- AgInP<sub>2</sub>O<sub>7</sub> (silver indium diphosphate) in P2<sub>1</sub>/c, #14, (001) slab, half a layer of In termination above Ag, O, 2 O, 2 O, O, O, P, P, P, P, O, O, 2 O, 2 O, O, Ag, 2 In and Ag, from the bulk band edges: r²SCAN electron affinity 4.61 eV
- MgZnSnF<sub>6</sub>(10-10) slab in P312, #149, SnF<sub>2</sub> termination above Mg, from the bulk band edges: r²SCAN electron affinity 2.43 eV